yttrium dodecaboride (Fm3̄m, #225), constrained to the UB₁₂ lattice / DFT-r2SCAN / calculated electronic band gap: 0.0 eV; vs observed: unstrained YB12 (Fm-3m): band gap = 0 eV (a metal, no gap)
Mg₂Hg₃Zn₂Te₇ (R3m, #160), -0.75% equibiaxial strain in (101̄0) / WC / calculated electronic band gap: 0.3 eV
YAlCO (R3̄m, #166), -2.4% uniaxial strain parallel to [112̄0] / DFT-PBEsol / calculated electronic band gap: 0.3 eV
W₄ReMo₃Sn₄ (Amm2, #38), +1.5% biaxial (100) strain at constant perpendicular cell length / DFT-HSE06 / calculated electronic band gap: 0.0 eV
NaSc₂AsO₆ (R3, #146) / DFT-HSE06 / calculated electronic band gap: 5.5 eV
bismuth tungstate (Aea2, #41) / r2SCANh / calculated electronic band gap: 3.4 eV
C₁₀Br₈N₂ (P2₁/c, #14), under 1 GPa pressure / DD-RSH-CAM / calculated electronic band gap: 4.4 eV
ordered In₂Al₀.₅Ga₂.₅As₄Bi (C2, #5), under +2.25% shear between [010] and [100] / DFT-PBEsol / calculated electronic band gap: 0.0 eV